Formula & Symmetry & Case & Functional & Calculated VBM–CBM gap [eV] \\
\hline
Nb$_{2}$Zr$_{3}$N$_{5}$ & C2/m & (100)-oriented surface, film thickness 13.8 Å & HSE12 & 0.00 \\